DFT results

We ran DFT (PBEsol) on F randomly substituted for Ni in Al3Ni2 (P-3m1) (Ni-site fraction 15%, overall site fraction 6.0/100) (remark: many defects may have changed form on relaxing) and found that its typical F–F nearest-neighbor distance is 2.75 Å, its typical nearest-neighbor distance from F to Ni is 3.12 Å, its typical nearest-neighbor distance from F to Al is 1.83 Å, its typical Ni–Ni nearest-neighbor distance is 2.71 Å, its typical nearest-neighbor distance from Ni to Al is 2.40 Å and its typical Al–Al nearest-neighbor distance is 2.70 Å.